Q: What does r²SCAN+rVV10 give for the reaction H2O(g) → O(surface) + H2(g) on clean NiAl(110) surface after uptake of 1.1 O atoms/nm² (0.92 nm^2 surface supercell) (remark: this method missed its lab check)?
A: The cumulative average reaction energy up to this coverage, starting from zero is -0.80 eV.

Q: What does r²SCAN+rVV10 give for the reaction Cl(g) → Cl(surface) on (2×1) O/Mo(110) surface (1/2 ML O in 3-fold hollows) with an additional 10.7 adsorbed Cl per nm² (1.12 nm^2 surface supercell) (remark: this method missed its lab check; a rebuilt layer, which a real surface needn't reach)?
A: The cumulative average reaction energy up to this coverage, starting from zero is -3.06 eV.